Simulation summary

compound; space group; system; method; remark; result
ordered TiS0.5Se1.5; Pm; -; r2SCAN+D3(BJ); without LO-TO splitting; highest zone-center phonon frequency 353 cm-1
Ge5Si2C; Cmm2; -; GFN1-xTB (tight binding); without LO-TO splitting; highest zone-center phonon frequency 564 cm-1
Y2NiCuC; P4/mmm; -; HSE; -; "elastic constant C33 237.0 GPa; elastic constant C44 34.47 GPa; Poisson's ratio (Hill average) 0.301; longitudinal speed of sound in a polycrystal 5.396 km/s; transverse speed of sound in a polycrystal 2.880 km/s; elastic Debye temperature 367.5 K"
LiAlI4; I-4; -; r²SCAN; -; lowest optical phonon at the zone centre (negative if imaginary) 31.12 cm⁻¹
Zr3Mg2; R-3m; -; HSE; doubtful: it includes the strain energy of another functional's geometry; formation energy 0.14 eV/atom
Hf2GaC; R-3m; -1.5% [11-20] uniaxial strain; HISS; -; volume 16.0 Å³/atom
Sr2Mg2SeS3; Pmm2; -; r²SCAN; -; mean electron effective mass 0.47 m_e
Cs5HBr4; C2/m; -; r²SCAN; -; "mean electronic relative permittivity 2.508; long-wavelength refractive index (mean over directions) 1.584"